DFT results

At the rev-vdW-DF2 level, CH3O* on Ru(0001) at an acac precoverage of 2.5 nm⁻² (1.59 nm² cell, acac: acetylacetonate) (remark: this method missed its lab check on clean surfaces; the clean surface's cell may differ in width) shows a change in adsorbate binding energy from the clean surface (positive = weakened, negative = strengthened) of 0.16 eV.
According to rev-vdW-DF2, Rh(acac)(CO)2 adsorbed on Rh(211) precovered with 7.3 CO per nm² (1.78 nm² cell, acac: acetylacetonate) (remark: this method missed its lab check on clean surfaces; an adsorbed state may be short-lived; it binds differently on the clean surface) has a change in adsorbate binding energy from the clean surface (positive = weakened, negative = strengthened) of 1.77 eV.
According to rev-vdW-DF2, CH2CH2OH on EtCp-precovered Mo(110) (2.3 EtCp/nm²) (slab area 1.75 × 10⁻¹⁴ cm² per cell) (remark: this method missed its lab check on clean surfaces; the clean surface was searched harder than the layer; the clean surface's cell may differ in width) has a change in adsorbate binding energy from the clean surface (positive = weakened, negative = strengthened) of 0.82 eV.
At the optB88-vdW//rev-vdW-DF2 level, Ir(hfac)(CO)2 adsorbed on Ir(111) precovered with 15.5 Zn per nm² (1.61 nm² cell, hfac: hexafluoroacetylacetonate) (remark: the same calculation in rev-vdW-DF2 missed its lab check on clean surfaces; it binds differently on the clean surface) shows a change in adsorbate binding energy from the clean surface (positive = weakened, negative = strengthened) of 1.52 eV.